Compound; Symmetry; Method; Result
Hf1 N1 Ta2; P4/nmm; GGA-PBEsol; "density of states N(E) averaged over approximately E_F ± 0.2 eV 0.636 states/eV per atom; shear modulus (VRH average) 86.46 GPa; modulus of elasticity (Hill average) 230.3 GPa; elastic stiffness coefficient c11 301.8 GPa; elastic stiffness coefficient c12 192.3 GPa; elastic stiffness coefficient c13 175.0 GPa"
Mo3 Ta1 Ti1; I4mm; GGA-PBEsol; formation energy -0.15 eV atom⁻¹
cadmium metastannate; P2_1/m; AM05; formation energy -1.34 eV atom⁻¹
YAu2; I4/mmm; GGA-PBEsol; Debye temperature from elastic wave velocities 220.3 K